Calculated properties

HfTa₃ (No. 65), +3% uniaxial deformation along [001], cell otherwise fixed
functional: DFT-PBE
density of states within about 0.2 eV of the Fermi energy: 1.525 states/eV per atom

hexagonal WC
functional: DFT-r2SCAN
density of states within about 0.2 eV of the Fermi energy: 0.135 states/eV per atom

B1 AgF, +2.4% uniaxial deformation along [001], cell otherwise fixed
functional: revPBE
remark: doubtful
density of states within about 0.2 eV of the Fermi energy: 0.151 states/eV per atom

L10 NiPt (P4/mmm)
functional: DFT-PBEsol
density of states within about 0.2 eV of the Fermi energy: 1.531 states/eV per atom
mean Fermi speed: 3.215 10⁵ m/s
spin polarization P close to the Fermi level: -40.91 %
GH: 103.4 GPa
Young's modulus (Voigt–Reuss–Hill average): 272.5 GPa
C11: 414.1 GPa

RuPt (No. 166), +1% biaxial (0001) strain at constant perpendicular cell length
functional: DFT-PBEsol
density of states within about 0.2 eV of the Fermi energy: 1.402 states/eV per atom
mean Fermi speed: 4.402 10⁵ m/s
total energy per atom referenced to zero strain: 6.262 meV atom⁻¹
half-trace of the in-plane stress tensor (compression negative): 7.185 GPa

TaNbCo6 (P4/mmm), +2% uniaxial strain along [100]
functional: DFT (LDA)
density of states within about 0.2 eV of the Fermi energy: 1.033 states/eV per atom
total energy per atom referenced to zero strain: 4.000 meV atom⁻¹
σ (uniaxial, tension positive): 5.109 GPa

PbSn (No. 194)
functional: DFT-r2SCAN
density of states within about 0.2 eV of the Fermi energy: 0.504 states/eV per atom
mean Fermi speed: 10.44 10⁵ m/s

InGaAsBi (P3m1), on the lattice of InGaAsSb
functional: DFT-PBE
remark: doubtful
density of states within about 0.2 eV of the Fermi energy: 0.202 states/eV per atom

Fe3Co3Zn2C2 (P4mm)
functional: DFT-PBEsol
density of states within about 0.2 eV of the Fermi energy: 0.735 states/eV per atom
spin polarization P close to the Fermi level: -69.32 %
largest single-site spin moment (m_max): 1.417 Bohr magnetons

ReSeTe, sheet
functional: DFT-r2SCAN
density of states within about 0.2 eV of the Fermi energy: 0.758 states/eV per atom

HfNbTi₂Si₄ (No. 47), under 7.5 GPa
functional: DFT-r2SCAN
density of states within about 0.2 eV of the Fermi energy: 0.480 states/eV per atom

Au
functional: rSCAN
density of states within about 0.2 eV of the Fermi energy: 0.271 states/eV per atom
mean Fermi speed: 14.25 10⁵ m/s